DFT results

Compound  Symmetry  Functional  Remark  Result
K2PtS2  Cmc2_1, no. 36  TASK  doubtful  harmonic mean of the directional hole effective masses 2.079 m_e
NaZnP  P6_3/mmc, no. 194  DFT-PBEsol  -  harmonic mean of the directional hole effective masses 0.202 m_e; G_Hill 30.28 GPa; isotropic Young's modulus in the Voigt–Reuss–Hill (VRH) scheme 74.17 GPa; Poisson's ratio from the Hill-averaged bulk and shear moduli 0.225; longitudinal sound speed in the polycrystalline material 5.042 km/s
BeMg4SSe4  R3m, no. 160  DFT-PBEsol  -  harmonic mean of the directional hole effective masses 0.564 m_e
CdHgZn3S5  R3m  r2SCAN-L  -  harmonic mean of the directional hole effective masses 0.477 m_e
Hf2SnPtS8  P3m1  DFT-r2SCAN  -  harmonic mean of the directional hole effective masses 1.956 m_e
NaGaSnO4  I-4, no. 82  MS1  -  harmonic mean of the directional hole effective masses 1.308 m_e
LuInOSe2  P4/nmm, no. 129  DFT-r2SCAN  doubtful  harmonic mean of the directional hole effective masses 0.811 m_e
HgMg3Te3Se  Pm, no. 6  DFT (LDA)  -  harmonic mean of the directional hole effective masses 0.224 m_e; G_Hill 13.29 GPa; isotropic Young's modulus in the Voigt–Reuss–Hill (VRH) scheme 36.06 GPa; highest zone-center phonon frequency of the computed cell 296.0 1/cm; formation energy referenced to the Amm2 phases of HgMg3Te4 and HgMg3Se4 14.05 meV/atom; Poisson's ratio from the Hill-averaged bulk and shear moduli 0.357
SnHf2SiO8  Cmmm, no. 65  SG4  -  harmonic mean of the directional hole effective masses 1.827 m_e
KBiSTe  R3m, no. 160  DFT-PBEsol  doubtful  harmonic mean of the directional hole effective masses 0.340 m_e
Be2Cd2Se3Te  Pm, no. 6  optB88-vdW  -  harmonic mean of the directional hole effective masses 0.260 m_e
AsNbO4  I41/a  DFT (LDA)  -  harmonic mean of the directional hole effective masses 1.035 m_e